Calculated properties

At the r²SCAN+rVV10 level, NiIrSb6 in C2/m shows a DOS at EF of 0.39 per eV per atom.

According to DFT (r2SCAN), Ir3In2Sn2 in C2/m has a DOS at EF of 0.61 per eV per atom.

At the DFT (r2SCAN) level, ThPtAl in P-62m shows a DOS at EF of 0.33 per eV per atom.

According to DFT (r2SCAN), Mg₇Ga₄ in No. 187 has a DOS at EF of 0.28 per eV per atom.

At the DFT (r2SCAN) level, SrIr₂Si₂ in No. 70 shows a DOS at EF of 0.25 per eV per atom.

According to DFT (r2SCAN), Sc₂MgPd₅ in No. 55 has a DOS at EF of 0.23 per eV per atom.

According to DFT (r2SCAN), SrCa3Rh in P-1 has a DOS at EF of 0.62 per eV per atom.

According to DFT (r2SCAN), LaCuAl₃ in No. 107 has a DOS at EF of 0.27 per eV per atom.